Crystal, Space group, System, Theory, Remark, Result
MoRuCoAl9, "P1, no. 1", "V_Al^{0} (site 4 of 5), simulation box of 36 atoms", GGA-PBEsol, -, DOS near EF (about ±0.4 eV) 0.443 states/eV per atom; spin polarisation in the vicinity of the Fermi level -20.33 %; net spin magnetization integrated over the cell 3.974 μB; largest atomic spin magnetic moment 1.009 μB
La2Pd3AuSb4, "P-4m2, no. 115", "Au_La^{0}, simulation box of 30 atoms", HSE, -, DOS near EF (about ±0.4 eV) 0.293 states/eV per atom
Ba2CuZnO4, "P4/mmm, no. 123", "Sb_Cu, substitution level 1/4", r²SCAN, -, DOS near EF (about ±0.4 eV) 0.267 states/eV per atom
LaPt2SnP, "Cmme, no. 67", "As_P, substitution level 1/6", mBEEF, "doubtful: the average over energy may be far from the value at the Fermi level itself, and can even change the other way", DOS near EF (about ±0.4 eV) 0.458 states/eV per atom
Ta4AlC3, P63/mmc, "Ge substituting for C (site 1 of 2), 16.7% Ge", HSE, -, DOS near EF (about ±0.4 eV) 0.385 states/eV per atom
SrCaRh2Ge2, "P4mm, no. 99", "Sc_Ca, substitution level 1/4", r²SCAN, -, DOS near EF (about ±0.4 eV) 0.536 states/eV per atom
V2Nb2C3Si, "P3m1, no. 156", "Ti_V (site 3 of 4), 25% Ti doping", r²SCAN+SOC, -, DOS near EF (about ±0.4 eV) 0.460 states/eV per atom
Zr12PdIn3, P4/mmm, "Ti substituting for Zr (site 3 of 5), 8.33% Ti", GGA-PBEsol, -, DOS near EF (about ±0.4 eV) 1.042 states/eV per atom
diiron silicide, "P-3m1, no. 164", "Sb_Si, substitution level 1/12", r²SCAN, doubtful, DOS near EF (about ±0.4 eV) 0.429 states/eV per atom; spin polarisation in the vicinity of the Fermi level 31.00 %; net spin magnetization integrated over the cell 25.19 μB; largest atomic spin magnetic moment 2.833 μB
Ti12Al6C5N, "P-31m, no. 162", -, rMS-RPBEl, -, DOS near EF (about ±0.4 eV) 0.391 states/eV per atom; alloy formation enthalpy from the P63/mmc parent compounds Ti2AlN and Ti2AlC -5.624 meV per atom
MoAlCu4, C2, -, v2-sregTM, -, DOS near EF (about ±0.4 eV) 0.643 states/eV per atom; spin polarisation in the vicinity of the Fermi level -6.45 %; largest atomic spin magnetic moment 0.447 μB
Pd2Si, P31m, "Li substituting for Si (site 2 of 2), 1 in 9", GGA-PBEsol, -, DOS near EF (about ±0.4 eV) 0.320 states/eV per atom
AlB2-type ScB2, P6/mmm, "Ba substituting for Sc, 1 in 8", vdW-DF3-opt1, -, DOS near EF (about ±0.4 eV) 0.371 states/eV per atom
TaWSi4, C2/m, "neutral B interstitial, 36-atom cell", BLYP, -, DOS near EF (about ±0.4 eV) 0.215 states/eV per atom
Sc2Cu2Bi, "P4/mbm, no. 127", "N_i^{0}, simulation box of 30 atoms", GGA-PBEsol, -, DOS near EF (about ±0.4 eV) 0.515 states/eV per atom
Ti6GaSn2, "P31m, no. 157", "Ga_Sn^{0}, simulation box of 27 atoms", DFT-LDA, -, DOS near EF (about ±0.4 eV) 1.045 states/eV per atom